Calculations on PaPd6Pb [P4/mmm, #123] with DFT-r2SCAN yield a ρ_calc of 12.94 g cm⁻³, a decomposition energy (negative if stable) of -4 meV atom⁻¹, a cohesive energy (E_coh) of 4.80 eV atom⁻¹ and a DOS at E_F of 0.62 per eV per atom.
Calculations on barium digermanate(001) [Cmce, #64] with DFT-r2SCAN yield a valence band maximum below the vacuum level of 5.03 eV.
Calculations on half-Heusler MgPtSb [F-43m, #216] with r2SCAN+rVV10 yield a ρ_calc of 9.19 g cm⁻³, a decomposition energy (negative if stable) of -92 meV atom⁻¹, a cohesive energy (E_coh) of 4.34 eV atom⁻¹ and a DOS at E_F of 0.40 per eV per atom.
Calculations on Cu19Sn20I [P-3m1, #164] with r2SCAN+rVV10 yield a total magnetic moment per atom of 0.00 μB/atom.
Calculations on KNb5O13 [Fmmm, #69] (spin-paired calculation) with DFT-r2SCAN yield a ρ_calc of 4.03 g cm⁻³ and a cohesive energy (E_coh) of 6.49 eV atom⁻¹.
Calculations on rubidium hexafluorotantalate(11-20) [R-3, #148] with DFT-r2SCAN yield a surface energy γ of 0.12 J m⁻².
Calculations on Sr2In2Ta3O10(001) [I4/mmm, #139] with r2SCAN+rVV10 yield a surface energy γ of 0.53 J m⁻².
With r2SCAN+rVV10, we obtain for BiZrTe2 [P21/m, #11] a formation energy from the elements of -0.68 eV atom⁻¹.
With DFT-r2SCAN, we obtain for Sc5As3 [Pnma, #62] a formation energy from the elements of -1.24 eV atom⁻¹.
With DFT-HSE06, we obtain for Sn3Ta2O8 [C2/c, #15] a theoretical E_g of 2.85 eV.
With r2SCAN+U, we obtain for GeMoO5 [C2/c] a formation energy from the elements of -1.78 eV atom⁻¹.
With DFT-r2SCAN, we obtain for MoTe2O7 [Pmn21, #31] an optical dielectric constant calculated with r2SCAN of 4.48.
Calculations on the (001) surface of NbMoO4 [P21] (slab: large) with RPBE yield a RPBE ΔE_ads(*H) of 0.13 eV.
Calculations on YPtGe(101) [Pnma, #62] with DFT-r2SCAN yield a surface energy γ of 1.18 J m⁻².
With DFT (LDA), we obtain for Ta6Ga2Ge9As [C2, #5] a ρ_calc of 11.68 g cm⁻³, a decomposition energy (negative if stable) of 13 meV atom⁻¹ and a DOS at E_F of 0.39 per eV per atom.
With the study of a defect (r2SCAN, against HSE06's band edges), we obtain for an interstitial Au atom in GaAl2BO6 [Pnma, #62] a defect formation energy at mid-gap under the most favorable growth conditions of 8.11 eV and a mid-gap formation enthalpy ΔH_f of the Au interstitial (Δμ_Au = 0 relative to the element) of 8.11 eV.